Formula & Symmetry & System & Method & Remark & Result \\
\hline
ordered In$_{0.25}$Al$_{0.75}$P & P$\bar{4}$3m, cubic & Fe dopant on an Al site, alloy with an ordered atomic arrangement & HSE06 & this method missed its lab check on levels & E$_{ZPL}$ (electron capture, initial charge 0) 1.45 eV; relaxation energy for electron capture in charge state 0 0.14 eV; average phonon energy ⟨ħω⟩ for electron trapping at a defect of charge 0 44 meV; lower bound to the Huang-Rhys S factor for electron capture at a centre in charge state 0 3.3; classical electron capture barrier ΔE$_b$ (initial charge 0) 2.94 eV; PL peak position for radiative electron capture by the 0 charge state 1.31 eV \\
clean (010) face of orthorhombic NiSi (Pnma, shortest axis b) & - & O atom (bonded to C and Al, and to Si of the surface) of intact adsorbed AlMe2(OiPr), θ = 0.44 nm⁻² & r2SCAN+rVV10 & the thin slab distorts; the surface is metastable, as it has a lower form; at best metastable, as a reacted form is lower & length of the O–C bond 1.48 angstrom; length of the O–Al bond 1.90 angstrom; O–Si(surf) bond length 1.75 angstrom; height above the topmost non-hydrogen atom of the adsorbate-free surface 1.7 angstrom \\
TaSi$_2$ & P6$_2$22, hexagonal & S interstitial, most stable site, S takes a site of Si and pushes that atom out, S next to 3 Si and 4 Ta, host Si displaced off the lattice sites & r²SCAN & - & net Bader charge of sulfur -1.46 e; S Bader volume 15.9 Å³ \\
the reaction TiCpCl3* → TiCpCl2* + Cl* on Si-terminated C54-TiSi2(111) precovered with 17.6 Ti per nm² & - & 1.36 nm² cell & RPBE//rev-vdW-DF2 & - & transition-state energy referenced to the vapor-phase reactant -2.43 eV \\
single B atom on free-standing 1H-WS$_2$ (monolayer), two S vacancies, one per face, at the shortest possible distance & - & - & r2SCAN+rVV10 & barely checked against measurements & E$_b$ (most stable site, vs. free atom, positive when bound) 5.42 eV; energy of the deepest site relative to adsorption on the pristine sheet -3.36 eV \\
the reaction NbCp2* + H* → Nb(Cp)* + CpH* on Si-terminated NbSi2(10-12) & - & - & harmonic transition-state theory on optB88-vdW//rev-vdW-DF2 & the same calculation in rev-vdW-DF2 missed its lab check on barriers; a lower path, on which other bonds change too, may exist; the barrier may be far too high, as the path may not begin at the reactant's lowest pose; the path's real top is probably higher; only an estimate, as no saddle converged & log10(k$_{rev}$/s⁻¹) at 300 °C, per site at unit coverages -8.8 \\
amorphous Nb2O5 & - & reaction Nb-O + NH3 → Nb-NH2 + H-O of one molecule with one Nb-O bond, at one 2.05 Å bond picked as typical, with the attacked Nb bonded to 7 O, and the leaving O to 2 Nb at an angle of 110° to the bond & r2SCAN+rVV10 & barely checked against measurements; a learned potential made the glass; other bonds change too; probably about 0.2 eV too low, to judge by coupled cluster on molecules; the search is unsure in glasses with a metal; the attacked bond doesn't fully break & transition-state energy relative to the gas-phase molecule and pristine glass 1.36 eV \\
Cu2Al3 & P-3m1 & free-standing 0.74 nm diameter [10-10] nanowire, 21 atoms per repeat, as Al13Cu8 & RPBE on rescaled r2SCAN geometries & partly reconstructed from the ideal cut & N(E$_F$) 0.463 states/(eV atom) \\
manganese on Si sites in the tetragonal MoSi$_2$(110) / Ti-terminated TiN(111) coincidence interface & - & one solute per 0.71 nm² of interface, lattice-matched at 4:9 surface cells with a 0.1° twist, mismatch strain of 0.9% and 0.6% taken up by TiN & r²SCAN & not checked against measurements; an idealized interface, with no sites tried inside the TiN & min E$_{seg}$ vs. substitutional solute in bulk MoSi$_2$ (E$_{seg}$ < 0: segregation favored) -0.46 eV \\
elementary step CH$_3$CHCHCH$_2$* + * → CH$_2$CHCHCH$_2$* + H* on Ir(100) & - & - & rev-vdW-DF2 & not checked against measurements & reaction energy for separately adsorbed reactants and products -0.65 eV \\
monoclinic ZrO2 & P21/c & C on O's site next to Si on Zr's site, charge -2, at a 4-fold site of O, C1 symmetry & HSE06 at r2SCAN's lattice & the structure may be metastable in r2SCAN & mean Si–O distance (defect Si to 3 O neighbours) 1.681 angstrom; d(C–Si) at the defect 1.817 angstrom \\
Ni(tmeda)Cl$_2$* + Al(C$_2$H$_5$)$_3$* → Ni(tmeda)Cl* + Al(C$_2$H$_5$)$_3$Cl* over Al-terminated NiAl(100) & - & tmeda: tetramethylethylenediamine & RPBE//rev-vdW-DF2 & the barrier may be far too high, as the path may not begin at the reactant's lowest pose & transition-state energy relative to the separately adsorbed reactants 0.70 eV \\
Rh & Fm$\bar{3}$m, cubic & under [221] uniaxial tensile stress & r²SCAN & past the first instability in r2SCAN & true stress in tension at 8.8% strain 23.3 GPa; true stress in tension at 10% strain 23.5 GPa; true stress in tension at 11.2% strain 22.8 GPa; true stress in tension at 12.5% strain 20.5 GPa \\
amorphous In-Zn oxide (In:Zn = 1:1) & - & O atom (bonded to 1 In and 3 Zn; 2.98 Å from the defect) at an O vacancy (charge +2; the missing O was bonded to 4 In; nearest metals In at 2.3 Å, In at 2.5 Å, In at 2.7 Å, In at 2.8 Å and Zn at 3.1 Å) & HSE06 on r2SCAN geometries & such values missed their lab check; a learned potential made the glass; includes a lasting rearrangement of the glass & nuclear quadrupole coupling constant C_Q of ¹⁷O -2.35 MHz \\
C-doped Pca2₁ ZrO$_2$ with C substituting on 3.12% of the anion sublattice and compensating O vacancies on 3.12% of O sites & - & 0 GPa, relaxed Zr$_{32}$C$_2$O$_{60}$ supercell, single domain, 1-axis on the long axis, 3-axis on the polarization vector as defined from cubic fluorite & LDA & not checked against measurements & C$_{44}$ 70 GPa; C$_{55}$ 75 GPa; C$_{66}$ 104 GPa \\
CoSi$_2$ grown by thermal ALD on Co/Si-terminated CoSi$_2$(110) with sequential pulses of Co(Me-AMD)2 and then SiH$_2$I$_2$ & - & doses: 10 Pa for 2 s then 100 Pa for 10 s, with 5 s purges, Me-amd: N,N'-dimethylacetamidinate & a mean-field microkinetic model on optB88-vdW//rev-vdW-DF2 (worse than guessing on published processes) & this model missed its lab check; the model has no sink for the precursor's carbon, so any that stays limits growth; some by-products' volatility is assumed; no growth of CoSi2, with solid C favoured; that may be false, as this functional puts deposition too far uphill; not yet steady & net Co GPC at 100 °C 0.00 atoms/nm²; net Si GPC at 100 °C 0.00 atoms/nm² \\
dissociation of adsorbed Ru(cyclo[CH$_2$CHCHCHCHCH])(C$_6$H$_6$) into Ru(C$_6$H$_6$)* and cyclo[CH$_2$CHCHCHCHCH]* on Ru(0001) & - & - & harmonic transition-state theory on optB88-vdW//rev-vdW-DF2 & the same calculation in rev-vdW-DF2 missed its lab check on barriers; an adsorbate's ring lies on the surface, and has nearly left its metal; the barrier may be far too high, as the path may not begin at the reactant's lowest pose & base-10 logarithm of the forward reaction rate constant in s⁻¹ at 200 °C 6.3; base-10 logarithm of the forward reaction rate constant in s⁻¹ at 300 °C 7.7; base-10 logarithm of the forward reaction rate constant in s⁻¹ at 400 °C 8.7 \\
amorphous In-Ga oxide (In:Ga = 1:5) & - & O atom (bonded to 3 Ga; 3.16 Å from the defect) at an O vacancy (charge 0; the missing O was bonded to 3 Ga; nearest metals Ga at 1.5 Å, Ga at 1.5 Å, Ga at 3.4 Å, Ga at 3.7 Å and Ga at 3.7 Å) & r²SCAN & such values missed their lab check; a learned potential made the glass; includes a lasting rearrangement of the glass & nuclear quadrupole coupling constant C_Q of ¹⁷O 6.60 MHz; EFG asymmetry parameter η 0.29 \\
SiCH3* → CH3* + Si*, Al/Cu-terminated θ-CuAl2(101) & - & - & optB88-vdW//rev-vdW-DF2 & the same calculation in rev-vdW-DF2 missed its lab check & activation energy (E$_a$) relative to the adsorbed reactant state 0.91 eV \\
amorphous oxide of Ga and Zn in the atomic ratio 5:1 & - & mean spectrum of 8 random O atoms, undefected host, quenched structure no. 3, broadening width 1 eV, energies corrected to reproduce the experimental peak in ZnO & r2SCAN with half a core hole & not checked against measurements; a learned potential made the glass & cross-section at the top of the only O K-edge NEXAFS peak 1.12 Mb \\
Ti substituting for Al at the coincidence interface of Al$_3$Sc(111) with N-terminated TiN(111) & - & on the highest-compression Al site, 1 solute per 0.87 nm², 1:4 surface-cell ratio, 0° in-plane rotation, TiN under -3.4% and -3.4% strain & r²SCAN & not checked against measurements; an idealized interface, with no sites tried inside the TiN & E$_{seg}$ relative to a substitutional site in bulk Al$_3$Sc (negative if bound) -1.58 eV \\
(CH3)2NNH2(a) → CH3N(CH3)NH(a) + H(a) on the Pt(111) facet & - & - & optB88-vdW//rev-vdW-DF2 & not checked against measurements & reaction energy for separately adsorbed reactants and products 0.12 eV \\
OH-terminated α-cristobalite SiO$_2$(101) with 4.9 OH nm⁻² as single silanols & - & reaction O-AlBr2* + H2O → O-AlBr(OH)* + HBr (co-reactant's ligand exchange; following O-H* + AlBr3 → O-AlBr2* + HBr; the grafted Al is bonded to one O and one OH of the surface), simulation box cross-sectional area: 1.63 nm2 & RPBE//r2SCAN+rVV10 & r2SCAN+rVV10 missed its lab check on barriers; a higher saddle may lie on the way; a lower path may exist; the saddle covers only part of the step & energy barrier relative to the adsorbed reactants 1.36 eV; barrier height measured from the separated reactants 0.56 eV; overall activation energy (maximum energy increase from any state to any later state, including desorption) 1.36 eV \\
amorphous oxide of In and Ga in the atomic ratio 1:1 & - & In atom (bonded to 5 O at 2.04 to 2.26 Å) (the lower in coupling of 2 such), quenched structure 6, no defects & LAK on r2SCAN geometries & such values missed their lab check, which had only other elements; a learned potential made the glass & ¹¹⁵In NQCC (C_Q) -186 MHz \\